{"compound": "MgZn7Se8", "space_group": "F-43m", "system": "Re on Mg's site, an ordered alloy", "method": "r2SCAN with HSE06 band edges", "remark": "spin-orbit coupling matters here, and is left out; less sure for a partly filled d or f shell; the host's gap may be too narrow", "trap level Et − Ev (2+/+) [eV]": 0.69, "trap depth Ec − Et (2+/+) [eV]": 1.81, "trap level Et − Ev (+/0) [eV]": 1.85, "trap depth Ec − Et (+/0) [eV]": 0.64}